Simulation summary

* Er3Rh7P4 (111) [No. 12]: r2SCAN electron work function 3.92 eV
* MnTiSe4 [No. 10]: r2SCAN+U+rVV10 crystallographic density D_x 5.26 g/cm3, formation energy ΔE_cp relative to the most competing phases 78 meV/atom, DOS(E_F) 0.40 per eV per atom
* Sr3Ge2O7 [No. 139]: HSE06 calculated band-gap energy 3.44 eV
* Mo2SeS3 [No. 11]: r2SCAN+rVV10 bulk modulus 55 GPa
* LuMoO4Cl [P-1]: HSE06 net magnetic moment μ 0.00 μ_B/atom
* Mg3RhSn (112) [No. 63]: r2SCAN electron work function 3.70 eV
* Sr2Pt10H [No. 35]: r2SCAN formation energy -0.54 eV atom⁻¹
* tetragonal BaTiO3 [No. 99], Cu_Ti: the study of a defect (r2SCAN, against HSE06's band edges) defect formation energy at mid-gap under the most favorable growth conditions 0.19 eV, mid-gap defect formation energy minimised over sites and allowed chemical potentials 0.19 eV
* orthorhombic FeB4: r2SCAN elongation of the equilibrium crystal shape 1.26, flatness of the equilibrium crystal habit 1.1, area fraction of the dominant facet family in the Wulff shape 38 %, surface energy weighted by Wulff facet area fractions 2.152 J/m², 5 nm particle formation energy 0.031 eV atom⁻¹, sphericity Ψ of the equilibrium particle shape 0.93
* Ag2InBSe4 (110) [No. 82]: r2SCAN surface energy γ 0.30 J/m²
* Ca2Au2Bi [No. 65]: r2SCAN+rVV10 mean atomic volume 24.8 Å³/atom
* zinc-blende ZnS [No. 216]: r2SCANh net magnetic moment μ 0.00 μ_B/atom
* MgHg2Se2S [No. 36], Cu_i: r2SCAN+rVV10 volume occupied by a single inserted Cu atom 17.1 Å3, change in total magnetic moment of the cell on adding one Cu atom 0.00 μ_B
* ScAuGe [No. 186]: PBEsol shear modulus G 52 GPa, Young's modulus (Y) 135 GPa
* LaNi2Cu3 [No. 191]: r2SCAN crystallographic density D_x 8.44 g/cm3, formation energy ΔE_cp relative to the most competing phases -3 meV/atom, E_coh per atom 4.35 eV atom⁻¹, DOS(E_F) 0.33 per eV per atom
* Zr6Ru7Al16 [No. 225]: r2SCAN mean atomic volume 16.0 Å³/atom